First-principles data

PBE predicts that cubic Laves phase Co2Zr (collinear AFM, moments changing sign from one (001) plane to the next) has a density of states within about 0.2 eV of the Fermi energy of 1.300 states/eV per atom, a largest single-site spin moment (m_max) of 0.000 μB and a total energy with respect to the ferromagnetically initialised solution of 0.02 meV per Co atom.
LDA+U predicts that AlBi2O6Ru (space group I4/m, tetragonal) has a density of states within about 0.2 eV of the Fermi energy of 0.525 states/eV per atom, a spin polarization ratio near the Fermi energy of -71.83 % and a largest single-site spin moment (m_max) of 0.763 μB.
LDA predicts that AlCo2Cr (space group Fm-3m, cubic) ((111) in-plane biaxial strain of +1%) has a density of states within about 0.2 eV of the Fermi energy of 1.070 states/eV per atom, a mean Fermi velocity ⟨vF⟩ of 1.201 10⁵ m/s, a spin polarization ratio near the Fermi energy of 96.09 % and a largest single-site spin moment (m_max) of 1.392 μB.
LDA gives Cu2NiSn (space group Pm, monoclinic) a density of states within about 0.2 eV of the Fermi energy of 0.432 states/eV per atom.
PBEsol gives NbW7 (space group P-4m2, tetragonal) a density of states within about 0.2 eV of the Fermi energy of 0.443 states/eV per atom.
r²SCAN gives FeO3Sb (space group R3c, rhombohedral) (nonmagnetic calculation) a density of states within about 0.2 eV of the Fermi energy of 0.635 states/eV per atom.
LDA gives CNZr2 (space group C2/m, monoclinic) a density of states within about 0.2 eV of the Fermi energy of 0.265 states/eV per atom.
LDA gives MnO6Pb2Ti (space group P4/mmm, tetragonal) a density of states within about 0.2 eV of the Fermi energy of 0.159 states/eV per atom, a spin polarization ratio near the Fermi energy of 83.93 % and a largest single-site spin moment (m_max) of 2.546 μB.
LDA predicts that Mn2FeCo (space group Pmm2) (-1% uniaxial strain along [001]) (remark: doubtful) has a density of states within about 0.2 eV of the Fermi energy of 1.164 states/eV per atom and a mean Fermi velocity ⟨vF⟩ of 2.729 10⁵ m/s.
revPBE gives C2TaZr (space group R-3m, rhombohedral) a density of states within about 0.2 eV of the Fermi energy of 0.280 states/eV per atom and a mean Fermi velocity ⟨vF⟩ of 7.303 10⁵ m/s.
AM05 predicts that ordered Ta0.4Nb0.6C (space group R-3m, rhombohedral) has a density of states within about 0.2 eV of the Fermi energy of 0.370 states/eV per atom.
PBE gives Ni2CuSn (space group Amm2) (+2.25% shear strain between [010] and [001]) a density of states within about 0.2 eV of the Fermi energy of 0.629 states/eV per atom, an energy relative to the unstrained structure of 0.954 meV atom⁻¹ and a shear stress τ of 1.062 GPa.
PBE predicts that GaGe2SbTe5 (space group P3m1, trigonal) ((0001) in-plane biaxial strain of -1.6%) has a density of states within about 0.2 eV of the Fermi energy of 0.315 states/eV per atom.
PBEsol predicts that Al3Ni2 (space group R-3m, rhombohedral) ((11-20) in-plane biaxial strain of +1%) has a density of states within about 0.2 eV of the Fermi energy of 0.626 states/eV per atom, an energy relative to the unstrained structure of 1.783 meV atom⁻¹ and an average in-plane stress (tensile positive) of 2.018 GPa.
PBE+D3(BJ) predicts that GaHgSb2Zn (space group P2/m, monoclinic) (8 GPa) has a density of states within about 0.2 eV of the Fermi energy of 0.395 states/eV per atom.
vdW-DF-cx predicts that CSiV2 (space group R-3m, rhombohedral) (using the Ta2CSi cell parameters) has a density of states within about 0.2 eV of the Fermi energy of 1.126 states/eV per atom and a mean Fermi velocity ⟨vF⟩ of 2.698 10⁵ m/s.
revPBE gives B1 NSc ((001) in-plane biaxial strain of +2.4%) a density of states within about 0.2 eV of the Fermi energy of 0.014 states/eV per atom, an energy relative to the unstrained structure of 15.04 meV atom⁻¹ and an average in-plane stress (tensile positive) of 8.458 GPa.
PBEsol gives Ga2GeSe2Te2 (space group I-4m2, tetragonal) a density of states within about 0.2 eV of the Fermi energy of 0.377 states/eV per atom.
WC gives NbCu (space group R-3m) a density of states within about 0.2 eV of the Fermi energy of 0.838 states/eV per atom and a mean Fermi velocity ⟨vF⟩ of 5.435 10⁵ m/s.
r²SCAN gives GeC (space group Pm) a density of states within about 0.2 eV of the Fermi energy of 0.213 states/eV per atom.
r²SCAN gives AgPt3 (space group Pm-3m, cubic) (using the Pt3Zn cell parameters) (remark: doubtful) a density of states within about 0.2 eV of the Fermi energy of 0.814 states/eV per atom.
PBE+D3(BJ) gives TaMoS4 (space group P-6m2) (+2.4% biaxial strain in the (0001) plane) a density of states within about 0.2 eV of the Fermi energy of 0.404 states/eV per atom, an energy relative to the unstrained structure of 15.76 meV atom⁻¹ and an average in-plane stress (tensile positive) of 5.880 GPa.
PBE gives ordered NbS1.5Se0.5 (space group P3m1, trigonal) a density of states within about 0.2 eV of the Fermi energy of 0.869 states/eV per atom.
PBE predicts that Co2IrPtSi4 (space group Pm, monoclinic) (using the IrCo2NiSi4 cell parameters) has a density of states within about 0.2 eV of the Fermi energy of 0.324 states/eV per atom.